Calculated properties

Compound, Symmetry, Case, Theory, Result
RhCu3, I4/mmm, +3.6% shear strain between [100] and [001], AM05, N(E) within ~0.2 eV of E_F 0.700 states/eV per atom; average band velocity magnitude at E_F 2.166 10⁵ m/s
Sr2Pt4SnGeSi2, P-4m2, at 8 GPa, optB88-vdW, N(E) within ~0.2 eV of E_F 0.403 states/eV per atom
CrNbO3, "R-3c, #167", -, PBEsol, N(E) within ~0.2 eV of E_F 0.624 states/eV per atom; spin polarization near the Fermi level 50.04 %; maximum local spin moment 3.471 μ_B
GaYZn, "Imm2, #44", -3% [001] uniaxial strain, vdW-DF, N(E) within ~0.2 eV of E_F 0.624 states/eV per atom
Co2FeNi4Pd, "P-4m2, #115", -, PBEsol, "N(E) within ~0.2 eV of E_F 1.150 states/eV per atom; spin polarization near the Fermi level -69.17 %; maximum local spin moment 2.650 μ_B; magnetocrystalline anisotropy energy (positive for an easy axis) -0.022 meV per atom; MCA energy density (+ easy axis, − easy plane) -0.317 MJ/m³; orbital magnetic moment of the most magnetic element 0.046 μ_B"
Ni4Sn, "R-3m, #166", -, r²SCAN, N(E) within ~0.2 eV of E_F 1.096 states/eV per atom; spin polarization near the Fermi level -64.46 %; G_Hill 44.53 GPa; VRH Young's modulus 121.6 GPa; stiffness matrix element C11 187.7 GPa; stiffness matrix element C12 126.6 GPa
WMoPd4, P4/mmm, +3% shear strain between [001] and [110], r2SCAN+rVV10, N(E) within ~0.2 eV of E_F 0.718 states/eV per atom
MoCo4Al5, P4/mmm, -, PBEsol, N(E) within ~0.2 eV of E_F 0.644 states/eV per atom; G_Hill 94.44 GPa; VRH Young's modulus 243.4 GPa; stiffness matrix element C11 278.5 GPa; stiffness matrix element C12 153.8 GPa; stiffness matrix element C13 152.2 GPa
AgCu, "P4/mmm, #123", -2.25% [110] uniaxial strain, r²SCAN, N(E) within ~0.2 eV of E_F 0.275 states/eV per atom; average band velocity magnitude at E_F 10.51 10⁵ m/s; strain-induced change in total energy 1.985 meV per atom; uniaxial stress σ (positive in tension) -1.766 GPa
Ca2N, R-3m, -, optB88-vdW, N(E) within ~0.2 eV of E_F 0.299 states/eV per atom; average band velocity magnitude at E_F 4.609 10⁵ m/s
Cs2WI6, Fm-3m, -, LDA+U, N(E) within ~0.2 eV of E_F 1.067 states/eV per atom
AsCu3S3Se, "Cm, #8", -, r2SCAN+D3(BJ), N(E) within ~0.2 eV of E_F 0.110 states/eV per atom
Al6CrHf, "P4/mmm, #123", -, PBEsol, "N(E) within ~0.2 eV of E_F 0.409 states/eV per atom; spin polarization near the Fermi level 7.30 %; maximum local spin moment 1.811 μ_B; magnetocrystalline anisotropy energy (positive for an easy axis) 0.039 meV per atom; MCA energy density (+ easy axis, − easy plane) 0.402 MJ/m³; orbital magnetic moment of the most magnetic element -0.006 μ_B"
BaAuCdGe2, I-4m2, -, r²SCAN, N(E) within ~0.2 eV of E_F 0.266 states/eV per atom
Ta3Ti2W3, "Immm, #71", under 8 GPa, PBEsol, N(E) within ~0.2 eV of E_F 1.046 states/eV per atom
Cu5Ge, R32, "+1.5% uniaxial strain along [11-20], other dimensions held", PBEsol, N(E) within ~0.2 eV of E_F 0.285 states/eV per atom; strain-induced change in total energy 1.829 meV per atom; uniaxial stress σ (positive in tension) 3.168 GPa